DFT results

With r2SCAN+rVV10, we obtain for the ligand transfer Cl* + Si(CH3)3(NMe2) → NMe2* + SiCl(CH3)3, which hands NMe2 to a top Ni atom (originally bonded to 5 Cl) on NiCl2(10-14) (1.44 nm² cell) a length of the newly formed N-Ni bond in the product of 1.99 Å.